Simulation summary

Experimentally, Al2O3 (R-3c) has a bulk modulus of 253 GPa (corundum, isothermal, ruby, powder XRD). r2SCAN+U gives α-Al2O3 a bulk modulus B of 256 GPa. Experiment gives ClOV (Pmmn) a formation enthalpy of -602.5 kJ/mol, or -2.081 eV/atom (298 K). r2SCAN+U+rVV10 gives ClOV (Pmmn) a ΔH_f of -2.10 eV/atom. r²SCAN gives BaFLiS (P4/nmm) a density of 4.07 g cm⁻³, a formation energy ΔE_cp relative to the most competing phases of 36 meV/atom and a cohesive energy (E_coh) of 4.63 eV/atom. r²SCAN predicts that AlC2O6Tl (R-3) has a density of 4.81 g cm⁻³ and a cohesive energy (E_coh) of 5.65 eV/atom. r²SCAN gives Co2Fe3Lu (P6/mmm) a highest magnetic moment on any atom of 2.80 μB, a magnetization of 1.46 T, a magnitude of the spin polarization at the Fermi level of 40 % and an energy of the lowest non-ferromagnetic order relative to the ferromagnetic state of 218 meV per magnetic atom. r²SCAN predicts that TlRaLaCuO5 (P21) has a density of 8.48 g cm⁻³ and a cohesive energy (E_coh) of 4.87 eV/atom. r²SCAN gives MoNbO6Sr2 (I4/m) a density of 5.89 g cm⁻³, a formation energy ΔE_cp relative to the most competing phases of 2 meV/atom and a cohesive energy (E_coh) of 6.19 eV/atom. HSE predicts that KNb2O4 (Pmm2) has a computed minimum direct band gap of 0.36 eV. r²SCAN gives B2Co3Mn3 (Amm2) a highest magnetic moment on any atom of 3.30 μB, a magnetization of 1.95 T, a magnitude of the spin polarization at the Fermi level of 26 % and an energy of the lowest non-ferromagnetic order relative to the ferromagnetic state of 20 meV per magnetic atom. r²SCAN gives double perovskite Cs2AgInF6 (Fm-3m) a density of 5.39 g cm⁻³, a formation energy ΔE_cp relative to the most competing phases of -24 meV/atom and a cohesive energy (E_coh) of 3.83 eV/atom. HSE predicts that AgLa2O4 (I4/mmm) has a computed energy gap of 0.00 eV. r²SCAN gives Cd2Sb2Yb (P-3m1) a computed energy gap of 0.00 eV.